Computed values

gaseous GeEtCl3 (name: trichloro(ethyl)germane) was studied in ωB97M-V//ωB97X-D3(BJ), where its contribution of chlorine 3p atomic orbitals to the molecular orbital that loses an electron on vertical ionization equals 48 %, its contribution of carbon 2p atomic orbitals to the molecular orbital that loses an electron on vertical ionization equals 36 %, its contribution of hydrogen 1s atomic orbitals to the molecular orbital that loses an electron on vertical ionization equals 8 % and its root-mean-square (RMS) radius of the orbital from which the electron is removed in vertical ionization equals 2.3 angstrom. Within ωB97M-V//ωB97X-D3(BJ), gaseous ZrCl4(PH3) (name: tetrachloro(phosphine)zirconium) is found to have a contribution of chlorine 3p atomic orbitals to the molecular orbital that loses an electron on vertical ionization of 54 %, a contribution of phosphorus 3p atomic orbitals to the molecular orbital that loses an electron on vertical ionization of 32 %, a contribution of phosphorus 3s atomic orbitals to the molecular orbital that loses an electron on vertical ionization of 7 %, a contribution of hydrogen 1s atomic orbitals to the molecular orbital that loses an electron on vertical ionization of 4 % and a root-mean-square (RMS) radius of the orbital from which the electron is removed in vertical ionization of 2.5 angstrom. Within ωB97M-V//ωB97X-D3(BJ), gaseous IrFCl3 (name: trichlorofluoroiridium) (remark: spin-contaminated) is found to have a contribution of chlorine 3p atomic orbitals to the molecular orbital that loses an electron on vertical ionization of 72 %, a contribution of iridium 5d atomic orbitals to the molecular orbital that loses an electron on vertical ionization of 28 % and a root-mean-square (RMS) radius of the orbital from which the electron is removed in vertical ionization of 1.8 angstrom. gaseous SbFCl2 (name: dichlorofluoroantimony) was studied in ωB97M-V//ωB97X-D3(BJ), where its contribution of chlorine 3p atomic orbitals to the molecular orbital that loses an electron on vertical ionization equals 50 %, its contribution of antimony 5p atomic orbitals to the molecular orbital that loses an electron on vertical ionization equals 20 %, its contribution of antimony 5s atomic orbitals to the molecular orbital that loses an electron on vertical ionization equals 20 %, its contribution of fluorine 2p atomic orbitals to the molecular orbital that loses an electron on vertical ionization equals 7 % and its root-mean-square (RMS) radius of the orbital from which the electron is removed in vertical ionization equals 2.1 angstrom.